First-principles data

We ran LAK ΔSCF on r2SCAN geometries on a Ga atom (with a share of the trapped electrons; neighbours O at 1.83, 1.88 and 1.93 Å; nearest metal Ga at 2.42 Å; 2.96 Å from the defect) at interstitial H (charge -1; as a hydroxyl; nearest metals Ga at 2.4 Å, Zn at 2.6 Å, In at 2.6 Å, Ga at 3.0 Å and Ga at 3.1 Å) in InGaZnO4 in a low-density amorphous state at 4.75 g/cm³ (remark: not checked against measurements; a learned potential made the glass; metals trap two of the electrons, and in HSE06 such forms are almost never as stable as charge +1; includes a lasting rearrangement of the glass; without the cell's charged background, about 0.2 eV higher per unit of positive charge) and found that its core-level Ga 2p binding-energy shift (relative to its element's mean in the defect-free film) is -0.55 eV.